1. Mo:ZrO2, monoclinic P21/c, with Mo on 12.5% and compensating vacancies on 6.25% of the cation sites, σ = 0, single SQS configuration, Zr26Mo4O64: r2SCAN+rVV10 (remark: not checked against measurements) energy relative to the polar Pca21 phase -35.5 meV per formula unit
2. CoCp2 adsorbed on hydroxylated α-Al2O3(0001), with 15.3 bridging OH per nm², coverage 0.73 per nm², intact: HSE06-D3//r2SCAN+rVV10 (remark: not checked against measurements) adsorption energy (negative if bound) -0.83 eV
3. F⁺ fragment ion production via e⁻ + BiOF → BiO + F⁺ + 2e⁻ in the gas phase: ωB97M-V//ωB97X-D3(BJ) (remark: not checked against measurements) thermochemical threshold energy at 0 K 21.33 eV
4. thiophene adsorbed on α-cristobalite SiO2(101) with 2.4 OSiMe3 and 2.4 OH per nm², coverage 0.61 per nm², intact: r2SCAN+rVV10 (remark: one of several forms of this termination) shortest nonbonded distance from adsorbate S to surface H 2.80 Å
5. TS1 for Si–O bond cleavage in Si(OSiH3)(OH)2-OSiH3 (SiO2 cluster model) by aqueous NH2O⁻, 3 further explicit waters, etchant at 1 mol/L, associative path; at this point: Si-O forms: B3LYP-D4/C-PCM Si-O distance (bond to the leaving group) 1.648 Å, magnitude of the imaginary frequency 139 cm-1, Si-O distance (forming bond) 2.420 Å, angle between the forming bond and the bond to the leaving group 81 degrees
6. isolated Rh adatom on Rh(111) with 0.25 ML of Cu substituted into the surface layer: DFT-PBEsol (remark: the added element's arrangement is assumed) distance to the nearest Rh atom (at its lowest site) 2.45 Å, height above the clean surface's outermost atom (at its lowest site) 1.89 Å, Bader charge (at its lowest site) 0.00 e, magnitude of its Hirshfeld spin moment (at its lowest site) 0.00 μB
7. amorphous TiO2 with 4.1 OH per nm², reaction [C5H13O2Si]* + Ru(tmm)(CO)3 → [C5H13O2Si]Ru(tmm)(CO)2* + CO (Ru(tmm)(CO)3 = tricarbonyl(trimethylenemethane)ruthenium) at a full inhibitor layer of trimethoxy(propyl)silane (bound by Si(nPr)(OMe)3 + H* → SiC5H13O2* + CH4O; 2.0 per nm²), 1.46 nm² cell, gas at 10 Pa: transition-state theory on r2SCAN+rVV10 (remark: not checked against measurements; an unconfirmed saddle; one patch of a glass that a learned potential made; with estimated vibrations) Arrhenius activation energy of the reaction from the adsorbed state (250 °C) 1.67 eV, log10 of the prefactor of the reaction from the adsorbed state in s⁻¹ (250 °C) 12.7, log10 of the rate constant of the reaction from the adsorbed state in s⁻¹ (250 °C) -3.4, log10 of the reverse rate constant in s⁻¹ (250 °C) 9.6, log10 of the reaction probability per collision (250 °C) -15.7
8. 180° domain wall parallel to (21-30) in ZnO (wurtzite, P6_3mc), array of kinks spaced 2.5 cells apart on an IDB*, wall moves as the kinks move, -3% equibiaxial strain in the (0001) plane: r2SCAN+rVV10 (remark: not checked against measurements) wall energy 254.9 mJ/m², barrier for the whole wall to move one step 133.5 mJ/m², field that removes the barrier for the whole wall to move at 0 K 23 MV/cm, change in polarization across the wall 198.0 μC/cm²
9. gas-phase insertion reaction of SiH2 with RuOF4 giving RuO(SiH2F)F3: ωB97X-D3(BJ) (remark: a species has a lower, rearranged form) Ru-F distance (broken bond, in the product) 3.18 Å, Ru-F Mayer bond order (broken bond, in the product) 0.00, Ru-Si distance (new bond in the product) 2.42 Å, Ru-Si Mayer bond order (new bond in the product) 0.79, Si-F distance (new bond in the product) 1.58 Å, Si-F Mayer bond order (new bond in the product) 1.15
10. gas-phase reaction Nb(NMe2)5 → NbH(NMe2)4 + MeN=CH2: ωB97M(2)//PBE0-D3(BJ) (remark: not checked against measurements) reaction enthalpy at 298 K 160.1 kJ/mol
11. Mo self-diffusion (bulk): DFT-r2SCAN (remark: this method missed its lab check) activation energy including any defect formation 4.42 eV
12. adsorption complex of cyclo[CH(SiCl)CHCHCHCH] on the (011) plane of MnP-type RhSi terminated by Si atoms (b the shortest axis, c the longest): rev-vdW-DF2 net Bader charge on the adsorbate -0.80 e, work function change on adsorption (one adsorbate per 1.58 nm²) -0.34 eV, highest harmonic wavenumber of the adsorbate 3107 cm-1
13. 2×1-reconstructed Si(100) slab with both atoms of every dimer singly Cl-terminated, surface Cl atom (bonded to Hf of the adsorbate; 2.1 Å above the adsorbate-free surface's top heavy atom) beside reacted HfF4 (turned into ClF4Hf (with Cl from the slab, on Si)), adsorbed at a surface density of 0.85 × 10¹⁴ per cm²: r2SCAN+rVV10 (remark: other products may be lower) bond length Cl-Hf (to the adsorbate) 2.34 Å
14. gaseous MoCp2(NH2)⁻, singlet, anion of: amidobis(cyclopentadienyl)molybdenum: ωB97X-D3(BJ) Hirshfeld charge on the Mo atom 0.38 e, least positive Hirshfeld charge on one cyclopentadienyl ligand -0.53 e, most positive Hirshfeld charge on one cyclopentadienyl ligand -0.51 e, Hirshfeld charge on the amido ligand -0.35 e
15. interstitial O near the interface of amorphous Al2O3 on amorphous InGaZnO4, 0.5 Å into the amorphous InGaZnO4 from interface 1, bonded to 1 O at charge +2, bonded to 2 Ga + 1 Zn at charge -2: DFT-HSE06 (remark: one site in one model; this method missed its lab check; includes rebonding) vertical level above valence band of amorphous InGaZnO4 (charge 0 to +1) 0.04 eV, relaxation energy after the vertical transition (charge 0 to +1) 1.26 eV, mass-weighted displacement ΔQ between the charge states (+1/0) 14.0 amu^½ Å
16. Sn–O bond cleavage in Sn(OH)2F-OSn(OH)3 (a cluster model of SnO2) by HF in aqueous solution, 3 extra explicit H2O, [etchant] = 1 M, incoming ligand coordinates to the metal first: ωB97M-V/C-PCM//B3LYP-D4 (remark: this method missed its lab check; the change with temperature is unreliable; rough, as its top isn't a saddle; the metal has fewer neighbors than in many solids, so may react far more easily than its film; the metal may hold too few waters; ωB97M-V's barriers on metals are below measured ones; forms with a further bridge, which can be much lower, were left out) log10 of the Eyring rate per bond in s⁻¹ (80 °C, 1 mol/L of etchant) 2.2